DFT results

| Crystal | Symmetry | Case | Theory | Theoretical minimum vertical band gap [eV] | lab value |
|---|---|---|---|---|---|
| monoclinic AlB3N4 | Pm | under uniaxial strain of -1% in the [001] direction | GFN1-xTB (tight binding) | 1.032 | - |
| orthorhombic GaAl4Sb5 | Imm2 | - | DD-r2SCANH | 1.914 | Al0.8Ga0.2Sb (alloy, F-43m): band gap 1.49 eV (300 K, cast ingot, p-type 8.6e17 to 2.8e18 cm-3, optical) |